Computed values

trigonal AlCNSi (P3m1, no. 156)
functional: r²SCAN
theoretical density: 3.24 g/cc
E_compound − E_competing phases: 38 meV/atom
cohesive energy (E_coh): 6.09 eV per atom

hexagonal OSn3Ti5 (P6_3/mcm, no. 193), wavelength: 633, thickness: 10
functional: PBEsol
CIELAB yellow-blue coordinate b*: 3
chroma: 3
solar absorptivity of a planar surface: 47 %
light transmittance τv of a layer of thickness 10 nm under daylight illumination: 25 %
spectral width of the hyperbolic region: 0.00 eV
reflectivity difference ΔR between polarisations at λ = 633 nm: 16 points

BaAuSb (P63/mmc), gap: HSE06, wavelength: 365, period: 100, width: 30, height: 150
functional: Meep, on PBEsol
polarization extinction ratio (PER) of the wire grid at 365 nm: 23.8 dB
wire-grid transmission for the passed polarisation at 365 nm: 66 %

monoclinic Cu2Ge4La3 (C2/m, no. 12)
functional: r²SCAN
enthalpy of formation: -0.8 eV per atom

tetragonal Ag2BGaS4 (I-4, no. 82)
functional: AMSET without the carriers' screening of phonons (r²SCAN's bands fitted to HSE06's, with spin-orbit coupling)
ratio of POP to total scattering rate for holes in the pristine crystal at T = 600 K: 80 %
AMSET peak σS² along the most favorable axis divided by σS² along the least favorable axis at equal p-type doping and 600 K: 3.8
maximum p-type power factor along the best axis at 600 K from AMSET: 17.5 μW/(cm K²)
σ (p = 10¹⁹ cm⁻³, 600 K, AMSET): 8 S/cm
hole mobility at p = 10¹⁹ cm⁻³ and 600 K (AMSET): 5 cm2/V·s

monoclinic C3N4Zr8 (C2/m, no. 12)
functional: r²SCAN
shear modulus: 158 GPa
Young's modulus: 384 GPa

telluronevskite (Bi3Se2Te)
functional: HSE06
theoretical density: 7.64 g/cc
E_compound − E_competing phases: 12 meV/atom

monoclinic Hf2Lu2O7 (C2/m, no. 12)
functional: Slack's formula on r²SCAN's elastic constants
phonon thermal conductivity at T = 300 K (Slack model): 0.9 W/(m K)

KCuZnTe2 (I-4m2)
functional: DD-r²SCANH with spin-orbit coupling
lowest direct band-to-band transition energy minus band gap in DD-r2SCANH: 0.07 eV

orthorhombic AgO3Ta
functional: HSE06
calculated minimum vertical gap between the valence and conduction bands: 3.36 eV
calculated energy gap including spin-orbit interaction: 3.32 eV
theoretical density: 9.19 g/cc
E_compound − E_competing phases: 9 meV/atom
experiment: AgO3Ta (perovskite type): density 9.244 g/cm³ (X-ray cell volume)

tetragonal Al11Se16 (P-4m2, no. 115)
functional: r²SCAN
reflectivity difference ΔR between polarisations at λ = 633 nm: 0 points
imaginary part of the interband dielectric function averaged over 800–2500 nm: 0.8
mean absorption cross section per unit volume of a small sphere in water at wavelengths from 700 to 1350 nm: 1.57 μm² per μm³
mean absorption cross section per unit volume of a small sphere in water at wavelengths from 400 to 700 nm: 0.8 μm² per μm³

tetragonal CaCdO2 (P4/mmm, no. 123)
functional: r²SCANh
remark: without LO-TO splitting
top zone-centre optical mode: 415 1/cm

tetragonal GeIn2Se (I-42d, no. 122)
functional: HSE06+D3
frequency of the highest optical mode at Γ calculated with the HSE06 hybrid functional, neglecting LO–TO splitting: 259 1/cm

monoclinic O9ScV3 (P2_1/m, no. 11), temperature: 300
functional: Boltzmann equation in the hybrid HSE06
direction-averaged lattice thermal conductivity κ_lat at 300 K from the HSE06 phonon BTE: 3.54 W/(m K)
HSE06 Boltzmann-transport lattice thermal conductivity κl along the poorest-conducting direction at 300 K: 2.55 W/(m K)
κph anisotropy ratio (max/min, 300 K, HSE06-BTE): 1.64
average phonon broadening relative to mode frequency at 300 K from the BTE with the HSE06 hybrid functional: 2.35 %
off-diagonal share of the lattice thermal conductivity at 300 K in an HSE06 BTE calculation: 15.95 %

orthorhombic N2Pb3Sr7(130) (Pmna, no. 53)
functional: r²SCAN
work function Φ: 3.0 eV

Er2Fe3Al (R-3m), (02-21) surface
functional: r²SCAN
surface energy: 1.6 J m⁻²

triclinic O12Y4Zr3 (P-1, no. 2)
functional: a calculation of effective masses (r²SCAN on HSE06's structure, without spin-orbit coupling)
m*_DOS,e: 2.03 m₀
hole DOS mass: 5.89 m₀
mean hole effective mass mh*: 3.46 m₀
minimum interband spacing to the next-higher band over near-edge electron states: 0.40 eV
lightest principal electron mass: 1.22 m₀
electron effective mass in the heaviest direction: 5.85 m₀

CaAlSiH (P3m1)
functional: r²SCAN+rVV10 with independent particles and HSE06's gap
spread in the absorption edge across light polarizations: 0.01 eV
independent-particle electronic dielectric constant: 11.96
photovoltaic efficiency limit for an absorber thickness of 500 nm: 11.5 %
abs. coeff. (589 nm): 11.24 per μm

orthorhombic BCuRh (Fdd2, no. 43)
functional: r²SCAN
theoretical density: 8.66 g/cc
E_compound − E_competing phases: 55 meV/atom
cohesive energy (E_coh): 5.41 eV per atom
total density of states (TDOS) at EF: 0.228 per eV per atom

rhombohedral SSc2 (R-3m, no. 166)
functional: r²SCAN, from the Fermi surface
average plasma frequency: 2.91 eV

ZrTa2N (P4/nmm)
functional: r²SCAN
shear modulus: 82 GPa
Young's modulus: 219 GPa

orthorhombic AuCaCd (Pnma, no. 62)
functional: r²SCAN
TDDFT absorption depth at 30.4 nm: 12.3 nm
TDDFT absorption depth at 58.4 nm: 18.3 nm
TD-DFT reflectivity R at λ = 30.4 nm: 1.48 %
TD-DFT reflectivity R at λ = 58.4 nm: 1.6 %

rhombohedral Be3Ta2Zn(01-12) (R-3m, no. 166)
functional: r²SCAN+rVV10
surface energy: 3.0 J m⁻²

cubic K3Nb4O12Sr(310) (Im-3m, no. 229)
functional: r²SCAN
surface energy: 1.2 J m⁻²